Computed values

beta-Ga₂O₃ in C2/m, pair made of interstitial H and Mg on the Ga site, q = 0, 6-coordinate Ga site, point group C1; RPBE at r2SCAN's lattice; hydrogen–oxygen bond distance in the defect center 0.993 Å; H···O distance from the defect H atom to the nearest acceptor it points toward 1.783 Å
B3 AlAs, Fe on the Al site, defect charge -1, spin moment 4 μ_B, phonon-electron scattering not included; HSE06 (partly with r2SCAN force constants) + T-matrix and Boltzmann transport (remark: the same calculation in r2SCAN missed its lab check on dopants that give free carriers; the defect's scattering is probably a little low; leaves out scattering by the defect's spin or reorientation); threshold defect concentration (10% decrease in lattice thermal conductivity κ_lat, 300 K) 5.2e+18 per cm³; threshold defect concentration (50% decrease in lattice thermal conductivity κ_lat, 300 K) 8.3e+19 per cm³
gaseous Nb(NEt2), name: (diethylamido)niobium; CCSD(T)//ωB97X-D3(BJ) (remark: not checked against measurements); vertical ionization potential 6.08 eV; IE_ad (rearranged cation structure) 5.67 eV; vertical EA 0.60 eV; adiabatic electron affinity 0.71 eV; negative-ion vertical detachment energy 0.72 eV
gaseous IrH3, name: iridium trihydride; B2GP-PLYP-D3(BJ)//ωB97X-D3(BJ) (remark: not checked against measurements); IP_ad 8.92 eV; vertical EA 0.37 eV; adiabatic electron affinity 0.83 eV; negative-ion vertical detachment energy 2.37 eV
As substituting for Si at the (101) twin boundary in C54 TiSi2, one solute atom per 0.80 nm², with a the shortest axis and c the longest; RPBE (remark: not checked against measurements); impurity segregation energy at the most favourable site with respect to a substitutional lattice site in bulk TiSi₂ (negative = exothermic) 0.16 eV
tetragonal (P42/nmc) ZrO₂ doped with 6.25 at.% Ce (cation basis), in-plane cell vectors of the polar phase's (111) plane scaled by -3% biaxial strain, own orientation of lowest energy, one special quasi-random Zr₃₀Ce₂O₆₄ cell; r2SCAN+rVV10 (remark: not checked against measurements; the tetragonal cell is distorted, and is tetragonal only on average); tr(ε_∞)/3 5.05
LuNi2Ge2 in I4/mmm; r2SCAN + spin-orbit coupling (remark: not checked against measurements); Fermi surface area (both spin channels included) 28.3 Å⁻²; mean Fermi velocity v_F 5.48 ×10⁵ m/s; Fermi-level DOS per atom 0.604 states/(eV atom)
low-density amorphous InGaZnO₄ (5.24 g/cm³), O atom (bonded to 1 In and 3 Zn at 1.93 to 2.31 Å), quenched sample no. 8, free of defects; LAK on r2SCAN geometries (remark: such values missed their lab check; a learned potential made the glass); ¹⁷O quadrupole coupling constant (C_Q) 1.57 MHz
polar orthorhombic (Pca21) ZrO2 with Y on 6.25% of the cation sites and Ta on 6.25% of the cation sites, stress-free, one quasi-random Zr28Y2Ta2O64 cell, uniform polarization reversal with oxygen crossing the cation planes, through Pbcm; r2SCAN (remark: not checked against measurements); ΔE_sw (switching barrier) 138.7 meV per formula unit; energy offset of the reversed-polarization state from the starting state, without dopant migration -0.2 meV per formula unit; P_s = ΔP/2 along the c axis 68.3 μC/cm2
α-ThSi2-type LaSi₂ in I4₁/amd, monocrystalline, zero surface specularity, mean over crystallographic orientations; RPBE + a Boltzmann size-effect model (remark: not checked against measurements; its bulk resistivity comes from a calculation that missed its lab check); ρ_film (5 nm, 295 K) 38.8 uOhm cm; ρ_film (10 nm, 295 K) 31.8 uOhm cm; ρ_film (20 nm, 295 K) 28.3 uOhm cm; ρ_film (50 nm, 295 K) 26.3 uOhm cm
Si0.5Ge0.5(100)-(2×1), with one F on each dimer atom, etch step (*Ge)(*GeF)(*Si)SiF + H(g) → (*Ge)(*Si)SiHF + *GeF• (H• breaking the Si-Ge dimer bond, from the Si side), at a site where one Si atom starts bonded to F at 1.59, Si at 2.36, Ge at 2.39, Ge at 2.47 Å, 1.22 nm² cell; RPBE//r2SCAN+rVV10 (remark: not checked against measurements; one random arrangement of the alloy); energy of the product relative to the separated reactants -1.60 eV
diamond cubic Si in Fd3̄m, interstitial Cd, charge +1, spin 1/2, about Td symmetry, nucleus: Si with 4 Si at 2.35 to 2.36 Å, 4.55 Å from the atom with the most spin, mean of 12 alike; r2SCAN on HSE06 geometries (remark: this charge is never the stable one; probably depends on the cell's size); ∫(ρ↑ − ρ↓) dV over the atom's Voronoi cell 0.010 electrons